DFT results

At the DFT-HSE06 level, N on O's site next to Sn on In's site in bixbyite In2O3 (Ia-3) (charge +1, spin 1/2, on the In site with 6 O at a mean 2.18 Å, about C1 symmetry, nucleus: In with 5 O at 2.13 to 2.33 Å and 1 N at 2.22 Å, 2.22 Å from the atom with the most spin) (remark: the sign means little, as η is near 1) shows a quadrupole coupling eQVzz/h of ¹¹⁵In of -77.4 MHz and a field-gradient asymmetry η of 0.93.
At the DFT-HSE06 level, the (Zn(Ga) + Sn(Ga)) complex in monoclinic IGZO (P2/m, no. 10) (Ga and Zn ordered in rows, charge +1, spin 1/2, about C1 symmetry, nucleus: In with 6 O at 2.15 to 2.23 Å, 4.64 Å from the atom with the most spin) shows a quadrupole coupling eQVzz/h of ¹¹⁵In of 186 MHz, a field-gradient asymmetry η of 0.54, a net spin on the atom (in its Voronoi cell) of 0.000 electrons, a net s spin on the atom (in its PAW sphere) of -0.001 electrons and a net d spin on the atom (in its PAW sphere) of 0.001 electrons.